1. 4H-SiC [P63mc], Si on C's site next to Si on C's site, 4H polytype, charge +1, spin 1/2, on the hexagonal site of C and the hexagonal site of C, about Cs symmetry, nucleus: Si with 2 C at 1.81 Å and 2 Si at 2.17 Å, 2.17 Å from the atom with the most spin: DD-PBE0 on HSE06 geometries Voronoi spin population of the atom 0.133 electrons
2. alpha-Al2O3 [R-3c], Y on Al's site next to Zr on Al's site, charge -1, spin 1, about C1 symmetry, nucleus: Zr with 6 O at 2.09 to 2.22 Å, part of the defect and with the most spin: HSE06 Voronoi spin population of the atom 1.096 electrons, s-orbital spin population in the atom's PAW sphere 0.087 electrons, site-projected net spin of p character (PAW sphere) 0.001 electrons, atomic d spin population ρ_d (PAW sphere) 0.816 electrons, N_f↑ − N_f↓ in the atom's PAW sphere 0.002 electrons
3. baddeleyite-type hafnium oxide, interstitial nitrogen atom adjacent to a niobium atom occupying a hafnium lattice site, charge +1, spin 1/2, about C1 symmetry, nucleus: O with 1 Nb at 1.98 Å and 2 Hf at 2.10 to 2.14 Å, 2.9 Å from the atom with the most spin: r²SCAN on HSE06 geometries (remark: this charge is never the stable one) Voronoi spin population of the atom 0.013 electrons
4. Si (silicon), substitutional sulfur adjacent to substitutional indium, charge 0, spin 1/2, about C3v symmetry, nucleus: Si with 3 Si at 2.34 to 2.35 Å and 1 S at 2.39 Å, with the most spin, mean of 3 alike: PBEsol on HSE06 geometries (remark: probably depends on the cell's size) Voronoi spin population of the atom 0.093 electrons